Cu3 Ni4 O12 Zr1 (Im-3)
functional: r2SCAN
D_calc: 6.49 g/cm3
energy above the convex hull of competing phases: 52 meV/atom
energy of cohesion: 4.80 eV atom⁻¹
total DOS at the Fermi energy: 0.20 per eV per atom

Fe1 Mg4 O5 (C2/m)
functional: r2SCAN+U
volume: 9.5 Å^3/atom

orthorhombic CaVO3 (Pnma)
functional: HSE06 fit to orders, Monte Carlo
Néel temperature from HSE06 energy mapping: 62 K

Be1 Fe2 (I4/mcm)
functional: r2SCAN
K_0: 154 GPa